DFT results

When a surface Ru atom (bonded to 6 Al and 4 Ru, and to Hf and I of the adsorbate; 0.1 Å above the adsorbate-free surface's top heavy atom; one of 2 alike) beside intact adsorbed HfI4 on bare RuAl(110) surface (coverage 1.00 per nm²) is calculated with PBEsol ΔSCF on r²SCAN+rVV10 geometries (remark: its lab check passed, but had no case like this; partly dissociated, with a bond stretched by over 18%; its calibration, in a metal, may not carry over), the Ru 3d5/2 binding energy (referenced to the Fermi level, calibrated to one measured line) is 279.03 eV.
We ran r²SCAN+rVV10 on Zr-substituted perovskite CaTiO3 (6 Zr on Ti sites per 8 formula units) (one quasi-random cell, stress-free, space group P21, pseudocubic axes a ≤ b ≤ c) (remark: not checked against measurements; the cell is polar, so this may be a frozen ferroelectric's response; includes local shifts around the defects) and found that its P_ion (formal charges) is 6.0 μC/cm2.
We ran ωB97M-V/C-PCM//B3LYP-D4 on the aqueous reaction HCl + Si(OH)3(OAl(OH)2(H2O)) → Si(OH)4 + AlCl(OH)2(H2O) (undissociated molecules at 1 mol/L in pure water, no explicit solvent) (remark: checked against only a few measurements) and found that its reaction Gibbs energy ΔrG at 25 °C is -11.7 kJ/mol.
We ran rev-vdW-DF2 on the reaction NbH3Cp2(g) + 4/3 Si3H8(g) → NbSi2(s) + 2 cyclo[CH(SiH3)CHCHCHCH](g) + 23/6 H2(g) (remark: this method missed its lab check, putting depositions too far uphill) and found that its ZPE-uncorrected reaction energy (electronic energies only) is -1.06 eV, its ΔG_rxn (200 °C, each gas at 1 bar) is -3.08 eV, its ΔG_rxn (300 °C, each gas at 1 bar) is -3.47 eV and its ΔG_rxn (400 °C, each gas at 1 bar) is -3.85 eV.
When a Pca2_1 Hf0.5Zr0.5O2 (110) slab in vacuum (8 cation layers) (polar axis c, Hf and Zr in alternate planes, with 1 HCl taken up on each face per 37 Å² cell) is calculated with r²SCAN+rVV10 (remark: not checked against measurements; sensitive to the arrangement of H), the absolute difference in E_vac between the top and bottom surfaces is 0.00 eV and the IP − IP_bare (each from the bulk valence band edge and averaged over both faces) is 1.96 eV.
We ran r²SCAN-D4/SMD//B3LYP-D4 on the reaction of HCl with the titanium silicate model compound Ti(OH)3-OSi(OH)3 to break the Ti–O bond under aqueous conditions (3 further explicit waters, etchant at 1 mol/L, its parts already together, a path on which the metal first binds the new group) (remark: this method missed its lab check; includes the metal's uptake of water; the metal may hold too few waters; forms with a further bridge, which can be much lower, were left out) and found that its free energy of the product complex with respect to the isolated reactants at 25 °C is 5.5 kJ/mol.
When silicon replacing oxygen in t-HfO2 is calculated with DFT (r2SCAN) (remark: this charge state isn't settled), the nearest-neighbor Si-O distance (charge state +6) is 1.72 angstrom, the Si dopant offset from the lattice site at q = +6 is 2.54 angstrom, the nearest-neighbor Si-Hf distance (charge state -2) is 2.43 angstrom and the Si dopant offset from the lattice site at q = -2 is 0.58 angstrom.
We ran transition-state theory on PBE0-D3(BJ) on the gas-phase reaction BiH2(NMe2) → BiH + HNMe2 (remark: not checked against measurements; the products need a change of spin) and found that its log10 of the high-pressure-limit rate constant in s⁻¹ at 200 °C is -1.3, its log10 of the high-pressure-limit rate constant in s⁻¹ at 300 °C is 1.2 and its log10 of the high-pressure-limit rate constant in s⁻¹ at 400 °C is 3.0.
We ran rev-vdW-DF2//r²SCAN+rVV10 on the reaction Al(CH3)3(g) + H* → Al(CH3)2* + CH4(g) (exchange with a surface group; the molecule's C atom bonds to the surface group's H atom, and the rest of the molecule stays on the surface) at a surface P atom on H-capped InP(001)-2×2 (one H on each dimer, 1.39 nm² cell) (remark: not checked against measurements) and found that its activation energy with respect to the adsorbed reactant is 0.83 eV, its energy of the transition state above the separated reactants is -0.14 eV and its ΔE‡_rev (adsorbed products) is 0.96 eV.
When Ga–As oxidation by Br2(aq) in GaAs modeled as the Ga(OH)2(H2O)-AsH2 cluster (3 further explicit waters, etchant at 1 mol/L, multistep oxidation) is calculated with B3LYP-D4/C-PCM (remark: this method missed its lab check; rough, as its top isn't a saddle; the metal has fewer neighbors than in many solids, so may react far more easily than its film; the metal may hold too few waters; ωB97M-V's barriers on metals are below measured ones), the Gibbs energy change at 25 °C on going from the structure at the foot of the ωB97M-V barrier to the one at its top is 2.4 kJ/mol.
When GaCl3 on clean NiSi(010) (Pnma setting, b the shortest axis) (coverage 0.89 per nm², intact) is calculated with rev-vdW-DF2 (remark: not checked against measurements; may include a relaxation of the slab itself; partly dissociated, with a bond stretched by over 18%; the thin slab distorts; counts from the monomer, though the vapour can be largely dimers; the surface is metastable, as it has a lower form; at best metastable, as a reacted form is lower in r2SCAN+rVV10), the adsorbate binding energy Eb (more negative = stronger binding) is -2.53 eV.
We ran rev-vdW-DF2 on AlH2(Me-amd) adsorbed on Ir(111) (Me-amd: N,N'-dimethylacetamidinate) (remark: a bond is so stretched that an adsorbate may be little more than its pieces) and found that its shortest Al–Ir bond length between adsorbate and surface is 2.50 angstrom, its shortest H–Ir bond length between adsorbate and surface is 1.62 angstrom, its longest Al–N bond in the adsorbed species is 1.94 angstrom, its longest C–N bond in the adsorbed species is 1.44 angstrom, its d(Al–C) in the adsorbate is 2.36 angstrom and its r(C–C) within the adsorbate is 1.49 angstrom.
When an O atom (bonded to 4 In at 2.16 to 2.23 Å) (the higher in coupling of 2 such) in amorphous 10:1:1 indium-gallium-zinc oxide (defect-free, quenched sample 2) is calculated with DFT (r2SCAN) (remark: such values missed their lab check; a learned potential made the glass), the ¹⁷O C_Q is 1.62 MHz and the EFG asymmetry parameter η is 0.59.
When an O vacancy near the interface of amorphous Al2O3 on amorphous In3GaZn2O8 (2.4 Å into the amorphous In3GaZn2O8 from interface 2, total charge +1, reaction: H in the O vacancy → the vacancy + H on a nearby anion) is calculated with HISS (remark: one path at one site in one model; may include a change elsewhere in the stack; not checked against measurements), the forward energy barrier is 1.26 eV, the reverse barrier is 1.24 eV and the total-energy change from initial to final state is 0.01 eV.
We ran LAK on r²SCAN geometries on an O atom (bonded to 1 Ga and 2 Zn at 1.85 to 2.07 Å) in a-InGaZnO4 (cooling rate 3 K/ps) (defect-free, quenched sample 5) (remark: such values missed their lab check; a learned potential made the glass) and found that its ¹⁷O C_Q is 4.48 MHz.
We ran r²SCAN on r²SCAN+rVV10 geometries on a surface Si atom (bonded to 3 Si, and to O of the adsorbate; 2.7 Å below the adsorbate-free surface's top heavy atom) beside reacted H2O2 (split into H2O (with no bond to the surface) and O (on Si)) on Si(111), with one CH3 on each top Si atom (coverage 0.87 per nm²) (remark: other products may be lower) and found that its Si Bader charge (ground state) is 0.66 e and its Bader charge on Si in the core-hole state, including the charge of the hole is -0.39 e.